Simulation summary

| formula | symmetry | case | functional | remark | result |
|---|---|---|---|---|---|
| InSCl | P2₁/c | - | r2SCAN+rVV10 | - | exfoliation energy (E_exf) 13.4 meV/Å²; exfoliation energy per atom 55 meV atom⁻¹; single-layer ionisation potential 7.39 eV; monolayer electron affinity 3.96 eV |
| Rh₂SrF₁₁ | I4/mcm | (110) surface plane, RhF₄ termination above F, from the bulk band edges | r2SCAN | - | electron affinity 6.16 eV |
| magnesium thioaluminate | R-3m | V(Mg) | r2SCAN+rVV10 with HSE06 band edges | further charges may be stable | zero-phonon transition energy for electron capture by the q = -1 defect 1.59 eV; lattice reorganization energy λ (e⁻ capture, initial q = -1) 0.54 eV; ⟨ħω⟩ (e⁻ capture, initial q = -1) 42 meV; Huang–Rhys factor (lower bound) for electron capture in the -1 charge state 13.0; classical electron capture barrier for charge state -1 0.50 eV; free-to-bound emission peak (radiative electron capture, initial q = -1) 1.04 eV |
| spinel zinc manganite | - | neutral V(Mn), Mn-rich limit | r2SCAN+U | - | total magnetic moment change ΔM 5 μ_B |
| Sr2Bi2O7 | Imma | interstitial O | r2SCAN with HSE06 band edges | - | zero-phonon line for hole capture in charge state 0 1.03 eV; structural relaxation energy after a defect of charge 0 captures a hole 0.55 eV; average phonon energy for hole capture in charge state 0 29 meV; lower limit on the Huang–Rhys factor for hole capture by a center of charge 0 19.2; classical activation barrier to radiationless hole capture at a centre of charge 0 0.10 eV; luminescence peak if a centre of charge 0 captures a hole radiatively 0.48 eV |
| Ag₄La₃Si₄ | Immm | (010) surface plane, Ag4La3Si4 termination above Ag4La3Si4 | r2SCAN | - | surface energy σ 1.34 J m-2 |
| monoclinic wolframite-type copper tungstate | - | (110) surface plane, O termination above O | r2SCAN | - | out-of-plane displacement of outer oxygen atoms (positive away from the slab centre) -0.05 Å |
| BaCu(SeO3)2 | Pmn21 | (100) surface, ending in Cu over 2 O, from the bulk band edges | HSE06 | - | E_vac − E_VBM 7.27 eV |
| SrLi₂GeS₄ | I-42m | Sb(Ge) | r2SCAN with HSE06 band edges | - | FWHM at 300 K of the luminescence from hole capture by a centre of charge 0 0.47 eV |
| GaZr₆C₄ | Cmcm | (010) surface plane, 2 Zr termination above Ga | r2SCAN | - | work function φ 3.83 eV |
| strontium titanate | Imma | Oᵢ | r2SCAN with HSE06 band edges | further charges may be stable; By its imaginary polar vibration the perfect crystal would distort at 0 K, and these numbers are for the undistorted form | (0/-2) thermodynamic transition level above the valence band edge 2.12 eV; (0/-2) thermodynamic transition level below the conduction band edge 1.26 eV |
| C₁₂H₁₈Br₄ | Cc | S(Br), Wyckoff site 4a, x = 0.29, y = 0.46, z = 0.64 | r2SCAN+rVV10 with HSE06 band edges | - | unpaired electron count at charge +1 0.00; unpaired electron count at charge 0 1; unpaired electron count at charge -1 0.00 |